Task: estimate the PBEsol ΔSCF on r²SCAN+rVV10 geometries result for a surface Si atom (bonded to 3 Si, and to N of the adsorbate; 1.2 Å below the adsorbate-free surface's top heavy atom) beside reacted NF3 (split into FN (on Si) and 2 × F (on Si)) on Si(100)-(2×1), with one H on each dimer atom (coverage 0.85 per nm²) (remark: other products may be lower).
Answer: Si 2p3/2 binding energy (referenced to the vacuum level of the adsorbate-free surface, calibrated to one measured line) 104.64 eV and binding energy offset of the silicon 2p3/2 photoemission peak from the substrate's own peak 0.65 eV